DFT results

We ran rVV10 on a sheet of ZrSn₂S₅Se (space group Cm) (1 layer thick) and found that its valence band maximum below the vacuum level is 6.25 eV.
When Y₄CoAg (space group C2/c) is calculated with LDA (remark: doubtful: it includes the strain energy of another functional's geometry), the ΔH_f is -0.20 eV atom⁻¹.
We ran r²SCAN+D3(BJ)-ATM on a neutral La vacancy in LaRhSiN (space group P4/nmm) (32-atom cell) and found that its DOS near E_F (about ±0.4 eV) is 0.322 states/eV per atom.
When neutral antisite B on the Se sublattice (5-fold site) in Hf₃BSe₃ (space group P2₁/m) (relative to the pure elements, supercell of 28 atoms) is calculated with TM (remark: doubtful: it includes the strain energy of another functional's geometry), the defect formation energy is 4.65 eV.